First-principles data

With r2SCAN+rVV10, we obtain for the band of the scissor of SiH2 bonded to N and O (mixed with the C-C stretch of CH3 bonded to C; one mode per cell) at the reacting site before the step O-H* + O-SiH2(NEt2)* → (O)2SiH2* + HNEt2 (earlier: SiH2(NEt2)2 binds at O-H and loses NEt2 as HNEt2) on amorphous InGaZnO4 with 6.9 OH/nm² (A_cell = 1.2 nm²) (remark: not checked against measurements; one small patch, and a learned potential made the glass) an IR intensity per cell with the field normal to the surface of 13 km/mol.
Calculations on an O atom (bonded to 3 Ga; 3.73 Å from the defect) at an O vacancy holding one H (charge -1; as H on metal; the missing O was bonded to 3 Ga; nearest metals Ga at 1.7 Å, Ga at 1.9 Å, Ga at 2.1 Å, Ga at 3.1 Å and Ga at 3.3 Å) in amorphous form of Ga2O3 with r²SCAN (remark: such values missed their lab check; a learned potential made the glass; metals trap two of the electrons; includes a lasting rearrangement of the glass) yield a ¹⁷O quadrupolar coupling constant C_Q of 4.92 MHz and a quadrupolar asymmetry parameter ηQ of 0.47.
Calculations on the reaction Ge-Se + NH3 → Ge-NH2 + H-Se of one molecule with one Ge-Se bond in amorphous GeSe network (single reaction site picked for a low TS: breaking bond 2.5 Å, first shell of attacked Ge 2 Se, first shell of leaving Se 2 Ge, angle at leaving atom 93°) with PBE0-D3(BJ) on r2SCAN+rVV10 geometries (remark: a learned potential made the glass) yield a computed E_LUMO − E_HOMO at Γ for the starting cell without the molecule of 1.92 eV and a computed zone-centre energy gap of the cell before the neighbouring molecule reacts of 1.90 eV.
Calculations on the recoil ejection of WO2 from the surface of O-modified W(110) (4.7 O nm⁻² added to the bare surface) (WO2 kicked as a unit along the outward surface normal, shared ligands included, 10 W-W and 4 O-W surface bonds, W 1.15 Å below the topmost atom, 0.85 nm² supercell, T = 0 K, one 14.04 eV recoil trajectory, fragment taken as the kicked atoms with whatever ligands clung to them, less any lost) with r2SCAN molecular dynamics yield a rise of the departing fragment at 15.47 fs of 0.53 Å, a rise of the departing fragment at 34.3 fs of 1.07 Å, a rise of the departing fragment at 54.7 fs of 1.57 Å, a rise of the departing fragment at 75.7 fs of 2.05 Å, a rise of the departing fragment at 99.7 fs of 2.53 Å and a rise of the departing fragment at 137.82 fs of 3.01 Å.
With r2SCAN ΔSCF on r2SCAN+rVV10 geometries, we obtain for an N atom (in C6H18N3Sn; bonded to 2 C and Sn, and to Ti of the surface; one of 3 alike) of the adsorbed product of the step Sn(NMe2)4 → Sn(NMe2)3* + NMe2* on bare TiN(100) (coverage 0.86 per nm²) (remark: its lab check passed, but had no case like this; the product may have lower forms) an initial-state component of the N 1s binding energy shift with respect to the substrate line of 0.78 eV.
With HSE06-D3(BJ)//r2SCAN+rVV10, we obtain for the reaction Zr-O-H* + InMe3 → Zr-O-InMe2* + CH4 (next cycle's ligand exchange; following O-H* + ZrCl4 → O-ZrCl3* + HCl and then O-ZrCl3* + H2O → O-ZrCl2(OH)* + HCl and then O-ZrCl2(OH)* + H2O → O-ZrCl(OH)2* + HCl and then O-ZrCl(OH)2* + H2O → O-Zr(OH)3* + HCl; the grafted Zr is bonded to one O and one OH of the surface) on α-cristobalite SiO2(101) with 4.9 single silanols per nm² (1.63 nm² cell) (remark: not checked against measurements; other bonds change too) an energy of the separated products relative to the separated reactants of -1.71 eV, an energy change on going from infinitely separated reactants to surface-bound products, before any desorb of -1.84 eV and a desorption energy E_des of the gaseous product of 0.12 eV.
With binary-encounter-Bethe (BEB) theory on Hartree-Fock orbitals with an ωB97M-V threshold, we obtain for gaseous SnMe3(NiPr2) (name: (diisopropylamido)trimethyltin) (remark: this method missed its lab check) a maximum total ionisation cross section by electron impact of 31.0 Å².
Calculations on the gas-phase dissociation YEt2(OH) → YEt(OH) + C2H5 with CCSD(T)//ωB97X-D3(BJ) (remark: not checked against measurements) yield a bond dissociation energy at 0 K of 2.73 eV.
With ωB97X-D3(BJ), we obtain for the protolysis of cyclopentadienyl(nitrosyl)nickel by HCl in the gas phase, giving NiCl(NO) and cyclopentadiene a length of the hydrogen–chlorine bond that reacts in the second reactant of 1.28 Å and a Mayer bond order of the reacting H-Cl bond in the second reactant of 0.99.
Calculations on the 2HF-mediated cleavage of the Si–N bond in the SiO_xN_y cluster Si(OSiH3)(NH2)2–NHSiH3 in aqueous solution (3 additional explicit water molecules, 1 M preassociated etchant, associative pathway) with LC-ωPBE-D3(BJ)/SMD//B3LYP-D4 (remark: this method missed its lab check) yield a Gibbs energy of the third reaction intermediate (adduct) minus the summed Gibbs energies of the individual reactants at 25 °C of -61.8 kJ mol⁻¹, a relative Gibbs energy of TS4 (2 H transfers, 25 °C, separated reactants taken as zero) of -51.8 kJ mol⁻¹, a ΔG of adduct intermediate IM4 with respect to the separate reactants at 25 °C of -76.0 kJ mol⁻¹, a ΔG‡ of TS5 measured from the separated reactants (2 H transfers, 25 °C) of -57.2 kJ mol⁻¹, a relative Gibbs energy of intermediate 5 (adduct, 25 °C, separated reactants = 0) of -91.0 kJ mol⁻¹ and a relative free energy of TS6 (Si-N scission, 25 °C, isolated reactants = 0) of -65.7 kJ mol⁻¹.
With r²SCAN, we obtain for the In–Sc complex (In_Ga–Sc_Ga) in GaN (charge state 0) (remark: such values missed their lab check) a N 1s initial-state CLS (binding-energy scale, perfect-crystal reference) of one atom at a distance of 1.3 Å from the defect centre of -0.46 eV, a N 1s initial-state CLS (binding-energy scale, perfect-crystal reference) of one atom at a distance of 2.2 Å from the defect centre of -0.39 eV, a N 1s binding-energy shift from the defect-free crystal in the initial-state approximation (average of 2 atoms 2.7 Å from the defect center) of -0.12 eV, a N 1s binding-energy shift from the defect-free crystal in the initial-state approximation (average of 2 atoms 3.2 Å from the defect center) of -0.47 eV, a N 1s initial-state CLS (binding-energy scale, perfect-crystal reference) of one atom at a distance of 3.6 Å from the defect centre of -0.11 eV and a N 1s initial-state CLS (binding-energy scale, perfect-crystal reference) of one atom at a distance of 4.5 Å from the defect centre of 0.16 eV.
With HSE06 on r2SCAN geometries, we obtain for an O atom (bonded to 3 In and 1 Zn; 3.81 Å from the defect) at an O vacancy (charge +2; the missing O was bonded to 2 In and 2 Zn; nearest metals Zn at 2.1 Å, Zn at 2.2 Å, In at 2.3 Å, In at 2.8 Å and In at 3.3 Å) in amorphous In-Zn oxide (In:Zn = 1:1) (remark: such values missed their lab check; a learned potential made the glass) a ¹⁷O quadrupolar coupling constant C_Q of -1.74 MHz.
With HSE, we obtain for K on Cd's site in zinc-blende CdS [F-43m] (remark: a charge may not be stable; not checked against measurements) a highest stable charge state of 2 e.
Calculations on the reactant adduct in the vapor-phase ligand-exchange step AlH(CH3)2 + SiH(CH3)3 → AlH2(CH3) + Si(CH3)4 (2S+1 = 1) with ωB97X-D3(BJ) yield a Si–C distance (bond formed in the reaction) of 3.96 Å and a Si-C MBO (bond formed on reaction) of 0.00.
With r2SCAN + one-dimensional multiphonon theory with HSE06 coupling, we obtain for the In–vacancy complex (In_Zn–v_O) in ZnO (spin magnetic moments of 0 and 1 μB in charge states +3 and +2, respectively, metastable in charge state +2) (remark: one charge is never the lowest (negative U); the pair isn't bound at some charges; one vibration describes it poorly; one charge would lose its carrier to a band; from an extrapolated curve; near or past the s-wave limit, so it only shows fast capture; such values missed their lab check badly, and real capture can be far faster) a direct nonradiative multiphonon electron capture cross section at T = 300 K, initial charge state +3 of 1.9e-11 cm².
With r²SCAN, we obtain for Rh diffusion via vacancies in NbSi2 [P6222] (at a Nb lattice site with a paired Nb vacancy, rich limits bounded by the pure elements or by spontaneously forming vacancies, no competing compounds included) (remark: this method missed its lab check; an upper bound; diffusion in real samples may be far faster) a Q with thermal equilibrium vacancies (Nb-rich limit) of 8.52 eV and a Q with thermal equilibrium vacancies (Si-rich limit) of 6.91 eV.
With rev-vdW-DF2, we obtain for an adlayer of EtCp on Al-terminated Ni2Al3(10-11) (lateral cell area: 1.93 nm²) a surface work function at 0.5 adsorbates/nm² of 3.74 eV, a q_Bader per adsorbate (average, 0.5 nm⁻²) of -1.92 e, a surface work function at 1.0 adsorbates/nm² of 3.67 eV, a q_Bader per adsorbate (average, 1.0 nm⁻²) of -1.91 e, a surface work function at 1.6 adsorbates/nm² of 3.46 eV and a q_Bader per adsorbate (average, 1.6 nm⁻²) of -1.98 e.
With RPBE//rev-vdW-DF2, we obtain for the CHCCH adsorbate on the Hf/N-terminated HfN(100) facet (remark: the same calculation in rev-vdW-DF2 missed its lab check) a formation energy relative to CH4(g) and H2(g) of 4.52 eV.
With PBEsol on HSE06 geometries, we obtain for the N–N complex (N_O–N_O) in monoclinic ZrO2 [P21/c] (charge +1, spin 1/2, on the O site with 3 Zr at a mean 2.09 Å and the O site with 3 Zr at a mean 2.09 Å, about C1 symmetry, nucleus: O with 4 Zr at 2.16 to 2.28 Å, 5.09 Å from the atom with the most spin) an isotropic ¹⁷O HFCC of -6.36 MHz, an anisotropic part b of the ¹⁷O hyperfine interaction (A∥ = a_iso + 2b) of -1.43 MHz, an electric quadrupole interaction constant eQV_zz/h of O-17 of -0.89 MHz and an integrated spin magnetization in the atom's Voronoi volume of 0.010 electrons.
With r2SCAN+rVV10//rev-vdW-DF2, we obtain for O adatom on Ir(211) at an hfac precoverage of 1.6×10¹⁴ cm⁻² (1.82 nm² cell, hfac: hexafluoroacetylacetonate) (remark: the same calculation in rev-vdW-DF2 missed its lab check on clean surfaces) a formation energy relative to H2O(g) and H2(g) of 0.05 eV.
Calculations on Sc on Ta's site at the 1/2⟨111⟩ screw dislocation in Ta [Im-3m] (Burgers vector 1/2⟨111⟩, line along ⟨111⟩, one defect per 8.5 Å of line) with RPBE on PBEsol geometries (remark: the same calculation in r2SCAN missed its lab check) yield an Eb to the dislocation, positive if attractive of 0.23 eV.
Calculations on the elementary step Si3H8* → SiH3SiH2SiH2* + H* on NiSi(111) (Ni/Si termination, PF3 precoverage 2.6 nm⁻²) (lateral cell area: 1.16 nm²) with RPBE//rev-vdW-DF2 (remark: not checked against measurements; an adsorbed state may be short-lived) yield a reaction energy relative to isolated adsorbed species, without coadsorbate interactions of -1.09 eV.
With r2SCAN+rVV10//rev-vdW-DF2, we obtain for TaF5* → TaF4* + F* over Al-terminated Al3Ta(110) in the presence of 2.9 C2H5 per nm² (lateral cell area: 1.4 nm²) (remark: this method puts whole depositions too far uphill) a reaction energy relative to isolated adsorbed species, without coadsorbate interactions of -0.03 eV.
Calculations on the N–Zr complex (N_O–Zr_La) in A-La2O3 (charge +3, spin 1/2, on the O site with 4 La at a mean 2.39 Å, about C1 symmetry, nucleus: O with 1 N at 1.36 Å and 5 La at 2.61 to 2.94 Å, 1.36 Å from the atom with the most spin) with DD-PBE0 on HSE06 geometries yield an isotropic ¹⁷O HFCC of -22.0 MHz, an anisotropic part b of the ¹⁷O hyperfine interaction (A∥ = a_iso + 2b) of -39.6 MHz, an electric quadrupole interaction constant eQV_zz/h of O-17 of -10.3 MHz and an integrated spin magnetization in the atom's Voronoi volume of 0.228 electrons.
Calculations on H substituting for one Rh atom at a depth of 1.2 Å in Rh(110) (vacancy formation included, H at the side of the vacancy) with rev-vdW-DF2 yield a vertical offset of H above the highest atoms of the clean substrate of 0.39 Å, a deviation of the hydrogen atom from the regular lattice position of 1.80 Å, a shortest H–Rh distance of 1.78 Å, a net charge on hydrogen (Bader partitioning) of -0.15 e and a greatest distance moved by a host atom of 0.26 Å.
Calculations on a short-circuited asymmetric capacitor of tetragonal PbTiO3 (001) (P4mm) on SrRuO3(001) with SrO termination, topped by Pt(001) (17 cation planes thick, ending in TiO2, cubic perovskite SrRuO3 and fcc Pt strained to fit the film, abrupt single-domain model, polarized away from the top interface, reached by spontaneous reversal from the opposite polarity, planes counted from the interface that the polarization points away from) with r2SCAN+rVV10 (remark: not checked against measurements) yield an electronic density of states D(EF) in cation layer 13 of 0.11 per eV per cation, an electronic density of states D(EF) in cation layer 14 of 0.0032 per eV per cation, an electronic density of states D(EF) in cation layer 15 of 0.39 per eV per cation, an electronic density of states D(EF) in cation layer 16 of 0.0049 per eV per cation and an electronic density of states D(EF) in cation layer 17 of 0.33 per eV per cation.
With DD-PBE0 on HSE06 geometries, we obtain for a Be substitutional on Al in corundum (Al2O3) (charge 0, spin 1/2, about C1 symmetry, nucleus: Al with 6 O at 1.82 to 1.97 Å, 1.87 Å from the atom with the most spin) a ²⁷Al quadrupolar coupling constant of -2.30 MHz and an integrated spin magnetization in the atom's Voronoi volume of -0.008 electrons.
Calculations on GaN with dual cation substitution by Mg (8.33%) and Hf (8.33%) in the layered-hexagonal (h-BN-type) phase, layers held planar (pinned to the wurtzite polymorph's (0001) surface mesh, biaxial in-plane strain of 0%, cation disorder from a single Ga40Mg4Hf4N48 SQS) with r2SCAN+rVV10 yield a mean net Bader charge of Ga of 1.69 e, a mean net Bader charge of Mg of 1.70 e, a mean net Bader charge of Hf of 2.36 e and a mean net Bader charge of N of -1.75 e.
With PBE0-D3(BJ)//ωB97X-D3(BJ), we obtain for an intermediate of the gas-phase protolysis IrCl(CO)3 + CH3CH(CH3)OH → Ir(CH3CH(CH3)O)(CO)3 + HCl (singlet, whose only reacting bonds are the old H-O and the new Ir-O, off the path) (remark: not checked against measurements) an enthalpy relative to the separated reactants at 298 K of 35.4 kJ mol⁻¹.
With r²SCAN, we obtain for Co substituting for Al at the Σ3 (112)[1-10] symmetric tilt grain boundary in L12 Al3Sc (one solute atom per 1.64 nm²) (remark: not checked against measurements) an E_seg at the most stable segregation site, relative to a substitutional site in bulk Al3Sc (negative if bound) of -0.21 eV.
Calculations on a Si vacancy with N in place of C beside it near the interface of SiO2 on the polar faces of 4H-SiC (distance from interface 1 3.2 Å, within 4H-SiC, (0001) Si-face in contact with SiO2) with HSE (remark: one site in one model; the defect moves or rebonds away from this site; its rebonding leaves an atom further out short of a bond) yield a net magnetic moment (spin only) in charge state +1 of 0.00 Bohr magnetons.
With r2SCAN on HSE06 geometries, we obtain for a Zn substitutional on Al in AlN (charge 0, spin 1/2, about C3v symmetry, nucleus: Al with 4 N at 1.89 to 1.90 Å, 2.89 Å from the atom with the most spin) (remark: the isotropic part lacks core polarization) an isotropic ²⁷Al HFCC of 5.45 MHz and a ²⁷Al anisotropic hyperfine constant b (A∥ = a + 2b) of 0.37 MHz.